A defect pair of a vacant O site and an interstitial H atom in HfSiO₄ (hafnium silicate) (I4₁/amd, No. 141) (charge -1, atom: O with 1 Si at 1.62 Å and 2 Hf at 2.24 to 2.32 Å, 4.1 Å from the defect) was studied in DFT (r2SCAN) (remark: the vacancy's electrons may be shared out unevenly), where its QTAIM atomic charge of O in the ground state equals -1.49 e and its shift in the QTAIM atomic charge of O from its value in the defect-free crystal equals -0.01 e.